| crystal | symmetry | system | theory | typical spacing from one nitrogen atom to the closest other nitrogen atom [Å] | typical separation of N from its nearest Ta neighbour [Å] | typical spacing from one tantalum atom to the closest other tantalum atom [Å] |
|---|---|---|---|---|---|---|
| Ta | Im-3m, #229 | randomly located nitrogen interstitial defects (N_i), N_defects/N_sites = 12.0/100 | DFT-PBEsol | 3.69 | 2.01 | 2.76 |